{"compound": "hydrogen-passivated silicon (001) 2×1 surface having SB steps without rebonded edge atoms", "system": "reaction BH3(g) + H* → BH2* + H2(g) (exchange with a surface group; the two bonds swap partners) at a surface Si atom at a step's edge, periodic surface cell, 4.73 nm²", "method": "ωB97M-V//r²SCAN+rVV10", "remark": "not checked against measurements", "adsorption energy before reaction (negative if bound) [eV]": -0.69, "reaction energy (from the separated reactants to the separated products) [eV]": 0.08, "reaction energy (from the separated reactants to the adsorbed products, before desorption) [eV]": 0.05, "desorption energy of the gaseous product [eV]": 0.03}
{"compound": "hydroxylated (101) surface of α-cristobalite SiO2, 4.9 OH nm⁻², all single silanols", "system": "reaction O-H* + HfCp(NMe2)3 → O-Hf(NMe2)3* + CpH (first ligand exchange), periodic surface cell, 1.63 nm²", "method": "RPBE//r²SCAN+rVV10", "remark": "not checked against measurements", "adsorption energy before reaction (negative if bound) [eV]": 0.39, "reaction energy (from the separated reactants to the separated products, at the best site found) [eV]": -0.33}